DFT results

Formula	System	Method	Remark	Result
amorphous In-Ga-Zn oxide (In:Ga:Zn = 2:3:1)	Ga atom (bonded to 4 O at 1.83 to 1.86 Å) (the lower in coupling of 2 such), defect-free, quenched sample 5	r2SCAN with semicore states	such values missed their lab check; a learned potential made the glass	⁷¹Ga quadrupole coupling C_Q (eQV_zz/h) -17.1 MHz
amorphous ternary oxide containing gallium and zinc in a mole ratio of 2 to 1	Ga atom (with a share of the trapped electrons; neighbours O at 1.83, 1.86 and 1.91 Å; nearest metal Ga at 2.63 Å; 1.59 Å from the defect) at an O vacancy (charge 0; the missing O was bonded to 3 Ga; nearest metals Ga at 1.4 Å, Ga at 1.6 Å, Ga at 2.0 Å, Zn at 3.4 Å and Ga at 3.5 Å)	DFT-r2SCAN	such values missed their lab check; a learned potential made the glass	⁷¹Ga quadrupole coupling C_Q (eQV_zz/h) 14.4 MHz; quadrupole asymmetry parameter η 0.33
a-Ga₂O₃	Ga atom (bonded to 5 O; 3.68 Å from the defect) at interstitial H (charge -1; as H on metal; nearest metals Ga at 1.6 Å, Ga at 2.0 Å, Ga at 2.7 Å, Ga at 2.9 Å and Ga at 2.9 Å)	DFT-r2SCAN	such values missed their lab check; a learned potential made the glass; usually not the lowest form at this charge	⁷¹Ga quadrupole coupling C_Q (eQV_zz/h) 5.3 MHz; quadrupole asymmetry parameter η 0.78
amorphous In-Ga oxide (In:Ga = 1:5)	Ga atom (bonded to 5 O; 3.86 Å from the defect) at an O vacancy (charge 0; the missing O was bonded to 1 In and 2 Ga; nearest metals Ga at 1.4 Å, In at 2.0 Å, Ga at 2.7 Å, Ga at 2.9 Å and Ga at 3.3 Å)	HSE06 on r2SCAN geometries	such values missed their lab check; a learned potential made the glass	⁷¹Ga quadrupole coupling C_Q (eQV_zz/h) -7.4 MHz
amorphous In-Ga-Zn oxide (In:Ga:Zn = 1:4:1)	Ga atom (bonded to 5 O; 3.85 Å from the defect) at an O vacancy (charge 0; the missing O was bonded to 2 Ga; nearest metals Ga at 1.7 Å, Ga at 1.7 Å, Zn at 2.7 Å, Ga at 2.9 Å and Zn at 3.1 Å)	HSE06 on r2SCAN geometries	such values missed their lab check; a learned potential made the glass	⁷¹Ga quadrupole coupling C_Q (eQV_zz/h) 18.9 MHz
amorphous Ga-Zn oxide (Ga:Zn = 1:1)	Ga atom (bonded to 5 O; to 4 O without the defect; 3.79 Å from the defect) at interstitial H (charge -1; as H on metal; nearest metals Ga at 1.5 Å, Zn at 2.1 Å, Ga at 2.7 Å, Zn at 2.9 Å and Ga at 3.1 Å)	DFT-r2SCAN	such values missed their lab check; a learned potential made the glass; usually not the lowest form at this charge	⁷¹Ga quadrupole coupling C_Q (eQV_zz/h) -6.2 MHz; quadrupole asymmetry parameter η 0.37
amorphous ternary oxide containing gallium and zinc in a mole ratio of 5 to 1	Ga atom (bonded to 5 O; 3.80 Å from the defect) at interstitial H (charge -1; as H on metal; nearest metals Ga at 1.7 Å, Ga at 1.9 Å, Ga at 2.7 Å, Ga at 3.3 Å and Ga at 3.4 Å)	DFT-r2SCAN	such values missed their lab check; a learned potential made the glass; usually not the lowest form at this charge	⁷¹Ga quadrupole coupling C_Q (eQV_zz/h) -23.4 MHz; quadrupole asymmetry parameter η 0.56
amorphous ternary oxide containing indium and gallium in a mole ratio of 2 to 1	Ga atom (bonded to 5 O; 3.98 Å from the defect) at an O vacancy (charge +2; the missing O was bonded to 4 In; nearest metals In at 2.2 Å, In at 2.3 Å, In at 2.3 Å, In at 2.5 Å and In at 3.6 Å)	HSE06 on r2SCAN geometries	such values missed their lab check; a learned potential made the glass	⁷¹Ga quadrupole coupling C_Q (eQV_zz/h) 9.7 MHz
amorphous oxide with a metal composition of In:Ga:Zn = 2:1:3	Ga atom (bonded to 4 O; 3.99 Å from the defect) at an O vacancy (charge +2; the missing O was bonded to 3 In and 1 Zn; nearest metals Zn at 2.1 Å, In at 2.2 Å, In at 2.4 Å, In at 2.6 Å and In at 3.5 Å)	LAK on r2SCAN geometries	such values missed their lab check; a learned potential made the glass; includes a lasting rearrangement of the glass	⁷¹Ga quadrupole coupling C_Q (eQV_zz/h) 27.5 MHz
amorphous In-Ga-Zn oxide (In:Ga:Zn = 1:3:2)	Ga atom (neighbours O at 1.82, 1.82, 1.84 and 1.93 Å; nearest metal Zn at 2.82 Å; 3.68 Å from the defect) at an O vacancy (charge +2; the missing O was bonded to 1 In, 1 Ga and 2 Zn; nearest metals Ga at 2.0 Å, Zn at 2.1 Å, Zn at 2.5 Å, In at 2.7 Å and Ga at 3.5 Å)	LAK on r2SCAN geometries	such values missed their lab check; a learned potential made the glass; includes a lasting rearrangement of the glass; the sign means little, as η is near 1	⁷¹Ga quadrupole coupling C_Q (eQV_zz/h) 13.0 MHz; quadrupole asymmetry parameter η 0.93
amorphous ternary oxide containing indium and gallium in a mole ratio of 1 to 1	Ga atom (bonded to 4 O; 3.06 Å from the defect) at interstitial H (charge -1; as a hydroxyl; nearest metals Ga at 2.3 Å, Ga at 2.6 Å, In at 2.6 Å, In at 2.9 Å and Ga at 3.1 Å)	DFT-r2SCAN	such values missed their lab check; a learned potential made the glass; metals trap two of the electrons, and in HSE06 such forms are almost never as stable as charge +1; includes a lasting rearrangement of the glass	⁷¹Ga quadrupole coupling C_Q (eQV_zz/h) 18.1 MHz; quadrupole asymmetry parameter η 0.85
amorphous oxide with a metal composition of In:Ga:Zn = 3:1:1	Ga atom (bonded to 4 O; 3.64 Å from the defect) at interstitial H (charge -1; as H on metal; nearest metals In at 1.7 Å, Ga at 2.4 Å, Ga at 2.9 Å, In at 2.9 Å and In at 3.2 Å)	HSE06 on r2SCAN geometries	such values missed their lab check; a learned potential made the glass; usually not the lowest form at this charge	⁷¹Ga quadrupole coupling C_Q (eQV_zz/h) -24.5 MHz